Crystal, System, Method, Remark, ε_vert(-1 → 0) − E_VBM of 4H-SiC [eV], Ionic relaxation energy in charge state 0 after a vertical transition from charge state -1 [eV], ΔQ = (Σ m_i ΔR_i²)^½ between charge states 0 and -1 [amu^½ Å]
V_O near the SiO2/polar-face 4H-SiC interface (model 3), "d = 3.2 Å into a-SiO2 from interface 1, 4H-SiC(0001) Si face / a-SiO2, 2 Si nearest neighbors", HSE06, one site in one model; one charge is only metastable; this method missed its lab check; includes rebonding, 1.57, 4.10, 8.5